[PET-OMat-S (machine-learned potential)] orthorhombic B2 Co1 Fe3 in No. 42, biaxially strained by -0.8% in the (010) plane: total energy per atom referenced to zero strain = 1.596 meV atom⁻¹, average in-plane normal stress (+ tensile, − compressive) = -3.575 GPa
[PBEsol] wurtzite aluminum antimonide, biaxially strained by -4.5% in the (0001) plane: lowest Γ-point phonon frequency excluding acoustic modes (imaginary reported as negative) = 39.90 cm^-1